Simulation summary

* Nb4SeS (Imma): r2SCAN+D3(BJ) crystal density 7.433 g cm⁻³, nearest-neighbor distance averaged over all atoms 2.619 angstrom, lattice parameter along the a axis 4.736 angstrom, lattice parameter b 4.746 angstrom, lattice parameter c 19.19 angstrom, Se–neighbour distance averaged over the 5 closest atoms 2.683 angstrom
* SrCa3Au2O4Cl2 (Pm): HSE crystal density 5.136 g cm⁻³, nearest-neighbor distance averaged over all atoms 2.263 angstrom, lattice parameter along the a axis 6.642 angstrom, lattice parameter b 3.828 angstrom, lattice parameter c 9.626 angstrom, conventional unit cell angle β 103.3 degrees